Computed values

| crystal | space group | case | method | remark | result |
|---|---|---|---|---|---|
| Si (elemental silicon) | - | Cd on a lattice site, charge 0, spin 1, about C3v symmetry, nucleus: Si with 3 Si at 2.31 to 2.34 Å and 1 Cd at 2.57 Å, with the most spin, mean of 3 alike | r2SCAN on HSE06 geometries | the ground state is unsure | spin density integrated over the atom's Voronoi cell 0.253 electrons |
| InAs:Te (F-43m, N_Te = 5.6×10²⁰ cm⁻³, 3.12% of As sites) | - | ordered doping with neutral centers, lattice parameters constrained to undoped r2SCAN+rVV10 values, excluding spin-orbit coupling | HSE06 on r2SCAN geometries | not checked against measurements | VBM shift upon doping, with host-core alignment -0.059 eV; VBM spectral weight 99 %; tellurium character of the valence band edge 2.5 %; host-core-aligned shift of the conduction band minimum (CBM) with doping -0.051 eV; CBM spectral weight 99 %; fraction of the conduction band edge state on tellurium 1.0 % |
| CH4* dissociation to CH3* + H* on I/Ru(0001) with 5.9 I atoms/nm² | - | slab cell with a surface area of 1.02 nm² | optB88-vdW//rev-vdW-DF2 | the same calculation in rev-vdW-DF2 missed its lab check on clean surfaces' barriers | activation energy from the adsorbed reactant 0.89 eV; reverse Ea relative to isolated adsorbed products 0.53 eV; TS energy vs. gas-phase reactant 0.60 eV; coverage-induced shift of the transition-state energy from its clean-surface value, both relative to the gas phase 0.01 eV |
| free-standing (100) slab of antipolar orthorhombic (Pbca) HfO2 with 6 cation layers | - | 1 adsorbed HF per face per 26 Å² surface unit cell, indices based on a 10.0 × 5.2 × 5.0 Å unit cell | one-shot HSE06 on r2SCAN+rVV10 orbitals and geometries | not checked against measurements | surface formation energy (mean of both faces, relative to the crystal and free HF at 0 K) 0.55 J/m2; relative energy ΔE taking the bulk m-phase (P21/c) and isolated HF at 0 K as zero 208.0 meV per cation; E_rel of the parent crystal (reference: bulk monoclinic P21/c) 56.9 meV per cation; adsorption energy per HF relative to the bare film (negative if favorable) -2.307 eV |
| h-ZrRuP | P-62m | r2SCAN structure | LAK | - | ρλ along the a axis at constant λ 31.4 ×10⁻¹⁶ Ω m²; (ρ₀λ)_c, constant mean free path 7.81 ×10⁻¹⁶ Ω m²; resistivity times electron mean free path (same λ for all states, from the directional mean of the conductivity) 15.7 ×10⁻¹⁶ Ω m² |
| the gas-phase dissociative electron attachment e⁻ + phenol → OPh⁻ + H | - | - | ωB97M-V//ωB97X-D3(BJ) | not checked against measurements | 0 K thermochemical threshold energy 1.47 eV |
| 3C-carborundum | - | Nb-for-Si substitution, q = +1 | r2SCAN + T-matrix | not checked against measurements; the defect's scattering is probably a little low; a weak resonance can come from the cell's size | frequency of resonant phonon scattering 5.1 THz |
| Ge(100)-(2×1), with one OH and one H on each dimer, and every OH on the same side of the row | - | band of the O-H stretch of OH bonded to Ge (the higher in wavenumber of 2 such; one mode per cell) at the reacting site after the step O-H* + HfCl4 → O-HfCl3* + HCl, 1.3 nm² cell | rev-vdW-DF2 | the product may have lower forms | mean length of the bonds involved in the stretch 0.975 Å |
| Ru grown pseudomorphically on Ni(111) | - | - | RPBE | the same calculation in r2SCAN+rVV10 missed its lab check on wetting | film growth energy per atom for monolayer 3, referenced to the relaxed bulk metal 0.54 eV |
| amorphous AlOF | - | reaction Al(CH3)2* + F* + CH4(g) → Al(CH3)3* + HF(g) at a top Al atom (originally bonded to 4 F and 2 O), in a rebuilt form of the surface, 1.39 nm² cell | rev-vdW-DF2//r2SCAN+rVV10 | not checked against measurements; a state may be metastable; one site of one small amorphous model | reaction energy of ligand uptake 3.39 eV |
| dissociation of adsorbed N2 into 2 adsorbed N atoms on Rh(111) at an O precoverage of 9.9 nm⁻² | - | slab cell with a surface area of 1.01 nm² | rev-vdW-DF2 | not checked against measurements; the layer rearranges into a higher form than its reference, and a lower one may exist; the search may have missed a lower arrangement of the layer | reaction energy with each species adsorbed separately 2.41 eV |
| Dy2O3 (dysprosium sesquioxide) | Ia-3, No. 206 | interstitial Ta | hybrid DFT (HSE06) | - | minimum Ta–O interatomic distance in charge state +5 1.97 Å; minimum Ta–O interatomic distance in charge state +4 2.03 Å; minimum Ta–O interatomic distance in charge state +3 2.11 Å; minimum Ta–O interatomic distance in charge state +2 2.20 Å; minimum Ta–O interatomic distance in charge state +1 2.24 Å; minimum Ta–O interatomic distance in charge state 0 2.27 Å |
| Al3Sc (scandium trialuminide) | Pm-3m, No. 221 | freestanding 0.61 nm thick membrane with (100) surface orientation, made, 3-atomic-layer slab, Al termination on both surfaces, ordered Cl overlayer adsorbed on the upper one at a coverage of 6 atoms/nm² | PBEsol on rescaled r2SCAN geometries | not checked against measurements | chlorine adsorption energy ΔE_ads per adatom (referenced to ½ Cl2, negative if favorable, without zero-point correction) -2.44 eV |
| Si adsorbed on Al/Ir-terminated IrAl(110) | - | 2.0 Si/nm², most stable site | r2SCAN+rVV10 on rescaled rev-vdW-DF2 geometries | the same calculation in rev-vdW-DF2 missed its lab check on pure metals | adsorption energy (Si taken from solid Si, negative if exothermic) -0.46 eV |
| a-InGaZnO (In:Ga:Zn = 2:2:1) | - | O atom (bonded to 1 In, 2 Ga and 1 Zn; 2.32 Å from the defect) at interstitial H (charge -1; as H on metal; nearest metals Ga at 1.6 Å, In at 1.9 Å, Ga at 2.7 Å, Zn at 3.1 Å and Ga at 3.2 Å) | HSE06 on r2SCAN geometries | such values missed their lab check; a learned potential made the glass; usually not the lowest form at this charge | ¹⁷O quadrupolar coupling constant C_Q -2.69 MHz |
| amorphous Al2O3 surface at a coverage of 7.2 OH per nm² | - | surface O atom (bonded to H and Al, and to Al of the adsorbate; 0.1 Å below the adsorbate-free surface's top heavy atom) beside intact adsorbed AlMe2Cl, adsorbed at an areal density of 0.90/nm² | HSE06 ΔSCF on r2SCAN+rVV10 geometries | its lab check passed, but had no case like this; one small patch, and a learned potential made the glass; the surface is metastable, as it has a lower form; a bond of the surface opens | O 1s XPS peak position on a binding-energy scale zeroed at the adsorbate-free surface's vacuum level and calibrated with one measured line 538.08 eV; binding energy offset of the oxygen 1s photoemission peak from the substrate's own peak 2.08 eV |
| monoclinic zirconium(IV) oxide | P21/c, No. 14 | H-N pair (H_i–N_O), charge -1, spin 1/2, on the O site with 3 Zr at a mean 2.09 Å, about C1 symmetry, nucleus: O with 4 Zr at 2.14 to 2.28 Å, 2.21 Å from the atom with the most spin | hybrid DFT (HSE06) | this charge is never the stable one | ¹⁷O isotropic hyperfine coupling constant 1.66 MHz; anisotropic ¹⁷O hyperfine coupling constant b (A∥ = a + 2b) -5.43 MHz; ¹⁷O quadrupolar coupling constant CQ -0.33 MHz; EFG asymmetry (Vxx − Vyy)/Vzz 0.11; spin density integrated over the atom's Voronoi cell 0.067 electrons; p-projected spin magnetization within the atom's PAW sphere 0.011 electrons |
| the reaction Co(CO)4* → Co(CO)3* + CO* on Co(0001) | - | - | harmonic transition-state theory on rev-vdW-DF2 | this method missed its lab check on barriers; it probably has a faster way to split; further bonds break past the saddle | log10 of the reactive sticking probability at 300 °C 0.0 |
| isolated system of one neutral helium atom and one neutral yttrium atom | - | lowest state found, impact parameter b = 0, vs. Ecm | scalar-relativistic ωB97M-V | not checked against measurements | distance of closest approach r0 at E = 1 eV 1.827 Å; distance of closest approach r0 at E = 3 eV 1.524 Å; distance of closest approach r0 at E = 10 eV 1.220 Å; distance of closest approach r0 at E = 30 eV 0.933 Å; distance of closest approach r0 at E = 100 eV 0.645 Å; distance of closest approach r0 at E = 300 eV 0.4392 Å |
| Mo3Si | Pm-3n | O trapped at a vacancy of Mo, O next to 1 Si and 2 Mo | DFT (r2SCAN) | - | QTAIM atomic charge q(O) -1.42 e; Bader atomic volume of oxygen 10.3 Å^3 |
| transition state in the aqueous cleavage of the Si-O bond of Si(CH3)2(OH)-OH (a cluster model of a low-k organosilicate) by H3PO4 | - | 3 further explicit waters, etchant at 1 mol/L, direct path with no adduct; at this point: Si-O forms, Si-O breaks and 2 H transfers | B3LYP-D4/C-PCM | - | interatomic distance r(Si-O) for the bond to the departing group 1.818 Å; abs(ν_imag) 96 cm^-1; internuclear distance of the nascent Si–O bond 2.464 Å; angle between the forming bond and the leaving-group bond 176 deg |
| gas-phase reaction e + BBr → Br⁺ + B + 2e | - | - | B2GP-PLYP-D3(BJ)//ωB97X-D3(BJ) | not checked against measurements | 0 K thermochemical threshold energy 15.94 eV |
| PtAl2 (platinum dialuminide) | Fm-3m, No. 225 | CaF2-type, under uniaxial tensile stress along [110] | DFT (r2SCAN) | past the first instability in r2SCAN | shortest Pt–Al bond length at peak stress among bonds present in the unstrained crystal 2.5 Å; length of the longest original Pt–Al bond at the stress maximum 2.87 Å; smallest aluminum–aluminum separation at maximum stress between atoms that were neighbours at zero strain 2.68 Å; max. Al-Al interatomic distance at max. stress (zero-strain neighbor list) 3.21 Å |
| a-InGaZnO (In:Ga:Zn = 1:3:2) | - | O atom (bonded to 1 In, 2 Ga and 1 Zn at 1.90 to 2.24 Å), pristine, quenched model 2 | LAK on r2SCAN geometries | such values missed their lab check; a learned potential made the glass; the sign means little, as η is near 1 | ¹⁷O quadrupolar coupling constant C_Q -2.25 MHz |